DFT results

Calculations on Al1 Re1 Sn1 (#107) with PET-OMat-S (machine-learned potential) (remark: without LO-TO splitting) yield a maximum zone-center phonon frequency (no LO-TO splitting) of 346 1/cm.
Calculations on Al3 B1 N1 P3 (#8) (under 6 GPa) with SOGGA yield a cell volume per atom of 14.6 A^3/atom.